DFT results

α-cristobalite SiO2(101) with 4.9 single silanols per nm², band of the O-H stretch of weakly hydrogen-bonded OH bonded to Si (the 2nd highest in wavenumber of 3 such; 2 modes per cell) at the reacting site after the step O-H* + HfCp2Cl2 → O-Hf(C5H5)2Cl* + HCl, 1.6 nm² cell / r²SCAN+rVV10 (remark: such values missed their lab check in r2SCAN+rVV10; the product may have lower forms; rough for a hydrogen-bonded group) / anharmonic frequency (Morse estimate) 3536 cm-1